DFT results

Compound; Symmetry; Method; Result
CuRuO₃; Im3̄; r2SCAN+U; "plasma frequency 2.68 eV; rms Fermi velocity 3.36 ×10⁵ m/s; resistivity times mean free path 24.0 ×10⁻¹⁶ Ω m²; spin polarisation of current -100 %"
C₈H₈Cl₂CuN₄O₈; C2/c; r2SCAN+rVV10; electron mass (along b) 16 m_e